Au impurity in TiC (Fm-3m) (element-rich limits at μ_i = μ_i(pure element) or where a vacancy formation energy reaches zero, other compounds neglected) was studied in r²SCAN (remark: this method missed its lab check), where its equilibrium activation energy of diffusion by C vacancies, from its most stable site (Ti-rich) equals 3.09 eV and its equilibrium activation energy of diffusion by C vacancies, from its most stable site (C-rich) equals 3.88 eV.
Mn impurity in TaC (Fm-3m) (element-rich limits at μ_i = μ_i(pure element) or where a vacancy formation energy reaches zero, other compounds neglected) was studied in PBEsol on r2SCAN geometries (remark: the same calculation in r2SCAN missed its lab check), where its equilibrium activation energy of diffusion by C vacancies, from its most stable site (Ta-rich) equals 4.86 eV and its equilibrium activation energy of diffusion by C vacancies, from its most stable site (C-rich) equals 6.14 eV.